## orthorhombic Mg2Pd8Bi (Immm)
DFT (r2SCAN) results
shortest Pd–Bi bond length: 2.63 Å
shortest Mg–Pd bond length: 2.68 Å
dNN(Pd–Pd): 2.71 Å

## orthorhombic Na3TlAt4 (Cmmm)
r2SCAN+rVV10 shifted to the HSE06 gap results
index of refraction along a at a wavelength of 589 nm: 2.29
refractive index for 589 nm light polarised parallel to the b-axis: 2.27
nc(589 nm): 2.25

## triclinic ZnVP2O7 (P-1)
r2SCAN+U results
G: 52.5 GPa
elastic modulus: 130 GPa
Poisson's ratio (μ): 0.24
mass density: 3.94 g/cm3
bulk modulus under hydrostatic loading: 73.9 GPa
elastic anisotropy (universal index): 1.1

## monoclinic TaV2Te6 (C2/m)
r2SCAN+rVV10 results
plasma energy: 1.53 eV
rms band velocity at the Fermi level: 2.46 ×10⁵ m/s
bulk resistivity × electron mean free path: 58.3 ×10⁻¹⁶ Ω m²
smallest intraband plasma frequency: 0.85 eV
largest principal plasma frequency: 2.26 eV
resistivity × MFP along the best axis: 27.4 ×10⁻¹⁶ Ω m²

## K2ScHBr6 (P-1)
r2SCAN+rVV10 results
theoretical electronic band gap: 3.51 eV

## ZnMnCr2O6 (R3)
r2SCAN+U shifted to the HSE06 gap results
direct-transition absorption onset at α = 1 × 10⁴ cm⁻¹: 2.91 eV
theoretical offset of the absorption onset above the band gap: 0.12 eV
direct-transition absorption onset at α = 10 × 10⁴ cm⁻¹: 2.97 eV
α_dir(589 nm): 0.00 per μm
photovoltaic efficiency limit of a 0.5 μm film from direct optical transitions: 5.4 %

## triclinic C12H10Cl2N2 (P-1)
r2SCAN with spin–orbit coupling results
valence-band spin-splitting energy: 0.00 meV
spin-splitting parameter α of the valence band: 0.00 eV Å
conduction-band spin splitting: 0.00 meV
spin-splitting strength α in the conduction band: 0.00 eV Å

## hexagonal SrLa2Au6 (P6/mmm)
DFT (r2SCAN) results
unscreened plasma energy of the conduction electrons: 4.47 eV
minimum Drude plasma frequency over polarization directions: 3.56 eV
lowest-energy plasmon: 11.38 eV
−ε1/ε2 at 633 nm: 0.60
percentage of solar radiation absorbed by an opaque slab: 41 %
luminous transmittance of a 10 nm thick film: 44 %

## orthorhombic TaRu6Al5 (Cmmm)
DFT (r2SCAN) results
G: 122 GPa
elastic modulus: 311 GPa
Poisson's ratio (μ): 0.28
mass density: 9.32 g/cm3
bulk modulus under hydrostatic loading: 232 GPa
elastic anisotropy (universal index): 0.03

## tetragonal Ca2Mg2In2N (I4_1/amd)
DFT (r2SCAN) results
CIELAB lightness L*: 79
CIE a*: 3
CIELAB b*: 2
CIELAB chroma: 4

## TlSrInCl6 (P-31c)
r2SCAN+rVV10 results
shortest In–Cl bond length: 2.53 Å
shortest Sr–Cl bond length: 2.89 Å
shortest Tl–Cl bond length: 3.15 Å

## orthorhombic U2Ta6O19 (Cmcm)
r2SCAN+U results
hole effective mass along b: 20 m0
effective hole mass along the crystallographic c axis: 34 m0

## tetragonal FeRh6Cu (P4/mmm)
DFT (r2SCAN) results
volume-specific absorption cross-section σ_abs/V of a small sphere in H₂O (400–700 nm): 8.5 μm²/μm³
volume-specific absorption cross-section σ_abs/V of a small sphere in H₂O (700–1350 nm): 2.0 μm²/μm³

## tetragonal MnSn2Cl6 (P4_2/mnm)
r2SCAN+U+rVV10 results
theoretical electronic band gap: 2.95 eV

## rhombohedral CoGa(BO3)2 (R-3)
hybrid DFT (HSE06) results
theoretical electronic band gap: 4.25 eV

## monoclinic CsKCdCl4 (P2_1/m)
r2SCAN+rVV10 results
electron effective mass me* along the b direction: 0.52 m0
electron effective mass me* at 6° to [101]: 0.54 m0
electron effective mass along a direction 20° from [100]: 0.56 m0

## triclinic La2Ti3O9 (P-1)
DFT (r2SCAN) results
VB1–VB2 splitting: 0.05 eV

## orthorhombic Sr11CaSb9 (Iba2)
r2SCAN+rVV10 results
principal EFG component Vzz at the Ca site: -1.98 ×10²¹ V/m²
asymmetry parameter η of the Ca EFG tensor: 0.14
modulus of the calcium nuclear quadrupole coupling e²Qq/h: 1.96 MHz
maximum calcium nuclear quadrupole resonance (NQR) frequency: 0.419 MHz

## orthorhombic Ca2PuTe3 (Immm)
hybrid DFT (HSE06) results
theoretical electronic band gap: 0.00 eV

## BaMn3Cr4O12 (Im-3)
r2SCAN+U results
magnetization M: 1.15 Bohr magnetons per atom

## MgGaIO6 (P-31c)
DFT (r2SCAN) results
average net Bader charge per Mg atom: 1.79 e
average net Bader charge per Ga atom: 2.03 e
average net Bader charge per I atom: 3.67 e
average net Bader charge per O atom: -1.25 e

## tetragonal IrCu2Zn (P4/mmm)
DFT (r2SCAN) results
remark: metallic, and in good metals electrons carry most of the heat
Pugh ratio (K/G): 2.78
P-wave velocity VP: 4.81 km s⁻¹
transverse speed of sound: 2.37 km s⁻¹
average speed of sound: 2.66 km s⁻¹
θD: 341 K
minimum lattice thermal conductivity: 0.98 W/(m K)

## orthorhombic Ba2SnTeS5 (Cmc2_1)
r2SCAN+rVV10 results
shortest Te–S bond length: 2.41 Å
shortest Sn–S bond length: 2.44 Å
shortest Ba–S bond length: 3.18 Å

## tetragonal Ba2FeO3Br (P4/nmm)
r2SCAN+U+rVV10 results
5p orbital population per Ba atom (occupied states): 5.9
DOS-weighted average of E − E_VBM over occupied Ba 5p states: -10.75 eV
3d orbital population per Fe atom (occupied states): 5.8
DOS-weighted average of E − E_VBM over occupied Fe 3d states: -5.17 eV
2p orbital population per O atom (occupied states): 5.3
DOS-weighted average of E − E_VBM over occupied O 2p states: -1.73 eV

## trigonal BaPdRhO6 (P312)
DFT (r2SCAN) results
ΔEf: -1.15 eV atom⁻¹

## MgInVS4 (Imma)
hybrid DFT (HSE06) results
theoretical electronic band gap: 1.75 eV

## BaPtO3 (P63cm)
DFT (r2SCAN) results
elastic stiffness C11: 115 GPa
elastic stiffness C12: 48.8 GPa
elastic stiffness C13: 38.5 GPa
elastic stiffness C33: 256 GPa
elastic stiffness C44: 28.7 GPa

## tetragonal MnRhGeO6 (P4_2nm)
r2SCAN+U results
shortest Ge–O bond length: 1.88 Å
shortest Mn–O bond length: 1.89 Å
shortest Rh–O bond length: 1.95 Å

## triclinic Cu2Fe3Nb(PO4)6 (P1)
r2SCAN+U results
electron effective mass m*: 40.00 m0

## LaScGa2Al2 (P-3m1)
DFT (r2SCAN) results
modulus of the scandium nuclear quadrupole coupling e²Qq/h: 8.31 MHz
maximum scandium nuclear quadrupole resonance (NQR) frequency: 1.78 MHz
principal EFG component Vzz at the Ga site: 4.35 ×10²¹ V/m²
asymmetry parameter η of the Ga EFG tensor: 0.00
modulus of the gallium nuclear quadrupole coupling e²Qq/h: 18.0 MHz
maximum gallium nuclear quadrupole resonance (NQR) frequency: 9.00 MHz

## orthorhombic Rb3VTe2Se2 (Fmm2)
r2SCAN+rVV10 results
average net Bader charge per Rb atom: 0.79 e
average net Bader charge per V atom: 1.35 e
average net Bader charge per Te atom: -0.96 e
average net Bader charge per Se atom: -0.91 e

## tetragonal Ta4SiSb2 (I4/mcm)
DFT (r2SCAN) results
average net Bader charge per Ta atom: 0.73 e
average net Bader charge per Si atom: -1.14 e
average net Bader charge per Sb atom: -0.89 e